Mg2CdO3 (space group C2/m)
functional: r²SCAN+rVV10
cell volume per atom: 11 Å3/atom

Ba4Sr5B6N12 (space group P-43m)
functional: DFT (r2SCAN)
ρ_calc: 4.24 g/cm³
energy above the convex hull of competing phases: 18 meV atom⁻¹
atomization energy per atom: 5.38 eV/atom